When BaWSe4 in I4_1/amd, #141 (-1% biaxial strain in the (001) plane) is calculated with r2SCAN (remark: without LO-TO splitting), the top zone-centre optical mode is 322 1/cm. We ran PBEsol on Rh3Pd3Zn3InGa2 in Cmm2 (remark: without LO-TO splitting) and found that its top zone-centre optical mode is 238 1/cm.